Computed values

With harmonic transition-state theory on rev-vdW-DF2, we obtain for the reaction Ir(EtCp)(CO)2* → Ir(CO)2* + (EtCp)* on Ir(111) precovered with 1.9 (EtCp) per nm² (1.61 nm² cell) (remark: this method missed its lab check on clean surfaces' barriers; an adsorbate's ring lies on the surface, and has nearly left its metal; the barrier may be too high, as the path starts above the reactants' lowest state; may be too fast, as any rise to the separated fragments isn't counted) a 200 °C forward rate constant, log10(k/s⁻¹) of 5.9, a 300 °C forward rate constant, log10(k/s⁻¹) of 7.3 and a 400 °C forward rate constant, log10(k/s⁻¹) of 8.2.
With harmonic transition-state theory on rev-vdW-DF2, we obtain for the reaction CH3C(CH)N* → CH2C(CH)N* + H* on Co/Si-terminated CoSi2(110) (remark: this method missed its lab check on barriers) a 200 °C forward rate constant, log10(k/s⁻¹) of 3.6, a 300 °C forward rate constant, log10(k/s⁻¹) of 5.2, a 400 °C forward rate constant, log10(k/s⁻¹) of 6.3 and a log10 of the reverse rate coefficient in s⁻¹ per surface site at 300 °C, for unit coverages of the reacting species of 5.2.